Q: What does r2SCAN on r2SCAN+rVV10 geometries give for a surface Mo atom (bonded to H and 10 Mo, and to C of the adsorbate; 0.1 Å above the adsorbate-free surface's top heavy atom; one of 2 alike) beside the adsorbed product of the step Me* → CH2* + H* (earlier: Me is adsorbed alone) on clean (110) surface of molybdenum (0.89 nm⁻² coverage) (remark: the product may have lower forms)?
A: The Mo Bader charge (ground state) is 0.35 e and the Q_Bader of Mo (final state, incl. core-hole charge) is -0.10 e.